Simulation summary

amorphous WO3, OH coverage 4.1 nm⁻² (native WOx model), reaction C5H13O2Si* + H* → C3H8 + C2H6O2Si* at a full inhibitor layer of trimethoxy(propyl)silane (bound by Si(nPr)(OMe)3 + H* → SiC5H13O2* + CH4O; 2.0 per nm²), A = 1.46 nm² per cell by ωB97M-V//r2SCAN+rVV10 (remark: r2SCAN+rVV10 missed its lab check on layers' densities and losses; a higher saddle may lie on the way; a lower path may exist; one patch of a glass that a learned potential made) => barrier height 2.32 eV
W(110), with half a layer of O in threefold hollows (2×1), bis(ethylcyclopentadienyl)ruthenium adsorbed on a full inhibitor layer of butanethiol (bound by BuSH → C4H9S* + ½ H2; 5.3 per nm²), less one molecule per cell,, 1.70 nm² cell by optB88-vdW//r2SCAN+rVV10 (remark: not checked against measurements; the reference layer relaxed to a lower form) => molecular adsorption energy, E(surface + molecule) − E(surface) − E(molecule) -0.92 eV
clean (0001) surface of ruthenium, RuO4 adsorbed on a full inhibitor layer of 1-hexyne (bound by BuCCH → C6H9* + ½ H2; 6.3 per nm²), less one molecule per cell,, A = 1.57 nm² per cell by transition-state theory on optB88-vdW//r2SCAN+rVV10 (remark: not checked against measurements; it binds more strongly between the inhibitors; the adsorbed precursor is ionized, so this holds only at about one per cell; with estimated vibrations) => E_a(molecular desorption, 250 °C) in the Arrhenius rate law 0.76 eV, base-10 logarithm of the rate constant for desorption of the intact molecule in s⁻¹ at 150 °C 6.3, base-10 logarithm of the rate constant for desorption of the intact molecule in s⁻¹ at 250 °C 8.1, base-10 logarithm of the rate constant for desorption of the intact molecule in s⁻¹ at 350 °C 9.2
a-SiO2 with a surface OH coverage of 4.1 per nm², reaction O-[C5H10F3Si]* + MoO2Cl2 → O-MoOCl2(O[C5H10F3Si])* at a full inhibitor layer of (dimethylamino)dimethyl(3,3,3-trifluoropropyl)silane (bound by SiMe2(C2H4CF3)(NMe2) + H* → SiC5H10F3* + C2H7N; 2.1 per nm²), less one molecule per cell,, 1.45 nm² slab cell, gas phase at 10 Pa by transition-state theory on ωB97M-V//r2SCAN+rVV10 (remark: not checked against measurements; one patch of a glass that a learned potential made; the slab has a lower form; with estimated vibrations) => log10 of the surface reaction rate constant relative to the adsorbed state, k in s⁻¹, T = 400 °C 0.0
clean (110) surface of copper, MoO2Cl2 adsorbed on a full inhibitor layer of aniline (bound by aniline → C6H6N* + ½ H2; 3.7 per nm²), less one molecule per cell,, A = 1.08 nm² per cell by transition-state theory on r2SCAN+rVV10 (remark: not checked against measurements; with estimated vibrations) => E_a(molecular desorption, 400 °C) in the Arrhenius rate law 2.75 eV, log10 of the pre-exponential for desorption of the adsorbed molecule without reaction, in s⁻¹, at 400 °C 17.2, base-10 logarithm of the rate constant for desorption of the intact molecule in s⁻¹ at 250 °C -9.3, base-10 logarithm of the rate constant for desorption of the intact molecule in s⁻¹ at 400 °C -3.4, base-10 logarithm of the rate constant for desorption of the intact molecule in s⁻¹ at 550 °C 0.3
Si0.5Ge0.5(100) with OH on each dimer's Si and H on its Ge, on alternate sides of the row, reaction O-H* + Hf(NMe2)4 → O-Hf(NMe2)3* + HNMe2 (Hf(NMe2)4 = tetrakis(dimethylamido)hafnium), 1.22 nm² slab cell, gas phase at 10 Pa by transition-state theory on r2SCAN+rVV10 (remark: this method missed its lab check on sticking probabilities; an upper limit; no saddle was found; one random arrangement of the alloy) => log10 of the probability of reaction per gas-surface collision at 250 °C 0.0
a-HfO2 with a surface OH coverage of 6.7 per nm², reaction O-[C3H9Si]* + ZrCp(NMe2)3 → O-Zr(C5H5)(NMe2)2* + [C3H9Si]NMe2 (ZrCp(NMe2)3 = (cyclopentadienyl)tris(dimethylamido)zirconium) at a full inhibitor layer of (dimethylamino)trimethylsilane (bound by SiMe3(NMe2) + H* → SiC3H9* + C2H7N; 2.5 per nm²), 1.19 nm² slab cell, gas phase at 10 Pa by transition-state theory on optB88-vdW//r2SCAN+rVV10 (remark: not checked against measurements; a higher saddle may lie on the way; from a constrained structure, not a true saddle; one patch of a glass that a learned potential made; with estimated vibrations) => log10 of the surface reaction rate constant relative to the adsorbed state, k in s⁻¹, T = 250 °C -17.8
clean TiN (100) facet, reaction Mn(iPr-amd)2 → Mn(iPr-amd)* + iPr-amd* (Mn(iPr-amd)2 = bis(N,N'-diisopropylacetamidinato)manganese), A = 1.78 nm² per cell by RPBE//r2SCAN+rVV10 (remark: not checked against measurements) => reaction energy before product desorption, relative to the separated reactants 0.65 eV
wurtzite CoO(0001) with 5.7 bridging OH per nm² (a model of cobalt's native oxide), reaction Ru(tmm)(CO)3 → Ru(tmm)(CO)2* + CO (Ru(tmm)(CO)3 = tricarbonyl(trimethylenemethane)ruthenium) at a full inhibitor layer of butanethiol (bound by BuSH + OH* → C4H9S* + H2O; 5.7 per nm²), 1.40 nm² cell by HSE06-D3(BJ)//r2SCAN+rVV10 (remark: not checked against measurements; a structure isn't fully relaxed; from a constrained structure, not a true saddle) => transition-state energy referenced to the reactants at infinite separation 8.60 eV, activation barrier from the adsorbed state 8.94 eV, shift of the transition-state energy by the inhibitor, inhibited less uninhibited surface, each at its best site 7.41 eV
a-Al2O3 with a surface OH coverage of 7.2 per nm², reaction O-H* + WOCl4 → O-WOCl3* + HCl at a full inhibitor layer of aniline (bound by aniline + OH* → C6H6N* + H2O; 4.5 per nm²), less one molecule per cell,, A = 1.11 nm² per cell by rev-vdW-DF2//r2SCAN+rVV10 (remark: not checked against measurements; from a constrained structure, not a true saddle; one patch of a glass that a learned potential made; the slab has a lower form; the true top may be higher) => transition-state energy referenced to the reactants at infinite separation 1.50 eV, activation barrier from the adsorbed state 2.09 eV, shift of the transition-state energy by the inhibitor, inhibited less uninhibited surface, each at its best site 2.58 eV
amorphous MoO3 with 4.1 OH/nm² (model of the native oxide on Mo), reaction C4H9S* + H2 → BuSH + H* at a full inhibitor layer of butanethiol (bound by BuSH + OH* → C4H9S* + H2O; 4.1 per nm²), A = 1.46 nm² per cell by r2SCAN+rVV10 (remark: one patch of a glass that a learned potential made) => H–S separation at the saddle point for the bond that forms 1.89 Å, H–Mo separation at the saddle point for the bond that forms 2.06 Å, transition-state distance of the cleaved H-H bond 0.83 Å, shorter of the two scissile sulfur–molybdenum bond distances at the transition state 2.60 Å, longer of the two scissile S–Mo bond lengths in the TS geometry 3.82 Å, lower bound on the imaginary frequency of the transition state 205 cm-1
bare (010) surface plane of NiSi (Pnma indexing, shortest cell edge along b), reaction HfCp(NMe2)3 → Hf(NMe2)3* + C5H5* (with further changes of bonds; HfCp(NMe2)3 = (cyclopentadienyl)tris(dimethylamido)hafnium), 1.13 nm² slab cell, gas phase at 10 Pa by transition-state theory on optB88-vdW//r2SCAN+rVV10 (remark: r2SCAN+rVV10 missed its lab check on sticking probabilities; a lower path may exist; crowded by its periodic images; other bonds change too; the slab has a lower form; with estimated vibrations) => log10 of the surface reaction rate constant relative to the adsorbed state, k in s⁻¹, T = 250 °C -2.5
H-terminated Si(110) (one H per top-layer Si atom), reaction Si-H* + Ru(dmbd)(CO)3 → Si-Ru(CO)3(dmbd·H)* (Ru(dmbd)(CO)3 = tricarbonyl(2,3-dimethylbutadiene)ruthenium), A = 1.25 nm² per cell by r2SCAN+rVV10 => length of the H-C bond created by the reaction, measured in the product 1.14 Å, length of the Ru-Si bond created by the reaction, measured in the product 2.64 Å